{"compound": "MgCaZnO3", "space_group": "P3m1", "method": "MACE-MPA-0 (machine-learned potential)", "formation energy per atom [eV per atom]": -2.33}
{"compound": "SrMgI4", "space_group": "R-3m", "method": "GGA-PBE", "formation energy per atom [eV per atom]": -1.28}